DFT results

crystal  functional  remark  result
single Mo atom adsorbed on a pseudomorphic Ta bilayer on W(110)  r²SCAN+rVV10  the added element's arrangement is assumed  adatom–Ta bond length (shortest) at the most stable site 2.49 Å; Δz from the clean surface's topmost atom, at the most stable binding site 1.77 Å; Bader charge in the ground-state adsorption site -0.44 e; adatom local spin magnetic moment, magnitude, by Hirshfeld analysis at the energetically most favorable site 0.00 μB
single Ru adatom at a densely packed step edge of Ta(110)  PBEsol  -  distance to the nearest Ta atom at the step's foot 2.38 Å; Bader partial charge at the base of the step -0.99 e; absolute value of the Hirshfeld magnetic moment at the step's foot 0.00 μB
single Ta adatom on bare θ-TaN(0001), ending in Ta  rev-vdW-DF2  -  shortest distance to an Ta atom at the transition state of the lowest-barrier hop 2.59 Å; height h at the TS of the most favorable hop, above the top atom of the clean surface 2.05 Å; q$_{Bader}$ at the saddle point of the easiest hop -0.11 e; abs(m$_s$) of the adatom from Hirshfeld partitioning, saddle point of the lowest-barrier hop 1.10 μB
Ru monomer on a monolayer of Ta strained pseudomorphically to Mo(110)  r²SCAN+rVV10  the added element's arrangement is assumed  shortest distance to an Ta atom at the transition state of the lowest-barrier hop 2.37 Å; height h at the TS of the most favorable hop, above the top atom of the clean surface 1.86 Å; q$_{Bader}$ at the saddle point of the easiest hop -0.86 e; abs(m$_s$) of the adatom from Hirshfeld partitioning, saddle point of the lowest-barrier hop 0.00 μB
single Ru adatom on the Cu(100) surface alloy with 25 at.% Ta in the outermost layer  r²SCAN+rVV10  the added element's arrangement is assumed  shortest distance to an Ta atom at the transition state of the lowest-barrier hop 2.20 Å; height h at the TS of the most favorable hop, above the top atom of the clean surface 1.66 Å; q$_{Bader}$ at the saddle point of the easiest hop -0.32 e; abs(m$_s$) of the adatom from Hirshfeld partitioning, saddle point of the lowest-barrier hop 0.92 μB
lone iridium adatom at a B step on Ir(111) whose edge has tantalum in every second site  r²SCAN+rVV10  the added element's arrangement is assumed  distance to the nearest Ta atom at the step's foot 2.52 Å; Bader partial charge at the base of the step -0.39 e; absolute value of the Hirshfeld magnetic moment at the step's foot 0.06 μB